Calculated properties

[HSE06-D3(BJ)//r2SCAN+rVV10 with a CCSD(T) cluster correction] (101) face of α-cristobalite (SiO2) bearing 4.9 single silanols (≡Si–OH) per square nanometre, reaction O-SiH3* + Me2NNH2 → O-SiH2(NHNMe2)* + H2 (co-reactant's ligand exchange; following O-H* + SiH3(NiPr2) → O-SiH3* + HNiPr2; the grafted Si is bonded to one O of the surface), simulation box cross-sectional area: 1.63 nm2 (remark: not checked against measurements): pre-reaction adsorption energy (negative = energetically favorable) = -0.95 eV, reaction energy with reactants and products at infinite separation = -0.84 eV, ΔE (separated reactants → adsorbed products, before desorption) = -0.95 eV, desorption energy of the gas-phase product = 0.11 eV
[HSE06-D3(BJ)//r2SCAN+rVV10] silicon (001)-2x1 passivated with hydrogen except at the sites involved, reaction In(CH3)3(g) → In(CH3)2* + CH3* (dissociative adsorption) at the two atoms of one dimer (bare Si and bare Si), simulation box cross-sectional area: 2.36 nm2 (remark: not checked against measurements): pre-reaction adsorption energy (negative = energetically favorable) = -0.96 eV, ΔE from reactants at infinite separation to product = -3.38 eV
[r2SCAN+rVV10] β-Si3N4(0001) functionalized with 6.0 NH2 and 6.0 NH per square nanometer, reaction N-H* + AlMeCl2 → N-AlCl2* + CH4 (first ligand exchange), simulation box cross-sectional area: 1.50 nm2 (remark: not checked against measurements): pre-reaction adsorption energy (negative = energetically favorable) = -2.10 eV, reaction energy with reactants and products at infinite separation = -1.33 eV, ΔE_rxn (separated reactants → separated products, best site found) = -2.51 eV, ΔE (separated reactants → adsorbed products, before desorption) = -1.52 eV, desorption energy of the gas-phase product = 0.19 eV
[r2SCAN+rVV10] Ge(100)-2×1 with the dangling bond of every dimer atom saturated by one H, etch step (*Ge)2(*GeH)Ge(NH2) + HF(g) → (*Ge)2GeF(NH2) + *GeH2 (HF breaking the Ge-Ge dimer bond), simulation box with 1.28 nm² in-plane area (remark: not checked against measurements): energy of adsorption before reaction (negative = favourable) = -0.79 eV, energy of the product state with respect to the non-interacting reactants = -0.61 eV